DFT-PBEsol predicts that tetragonal InY3PN3 (P4/mmm) (remark: doubtful: the cell and its end members may not have kept one structure) has an excess enthalpy over a mechanical mixture of Pm-3m Y3InN4 and Pm-3m Y3InP4 of 263.8 meV per atom.
DFT (r2SCAN) predicts that Y3InP2N2 (P4/mmm) (remark: doubtful: the cell and its end members may not have kept one structure) has an excess enthalpy over a mechanical mixture of Pm-3m Y3InN4 and Pm-3m Y3InP4 of 330.2 meV per atom.